According to PET-OMat-S (machine-learned potential), the (101) CrAl surface in P4/nmm (t_film = 10.6 Å) has a surface energy of 2.30 J/m². At the HSEsol level, the (11-20) surface of TaWC2 in P-6m2 (7.4 Å film) (remark: doubtful: it includes the strain energy of another functional's geometry) shows a surface energy of 3.56 J/m².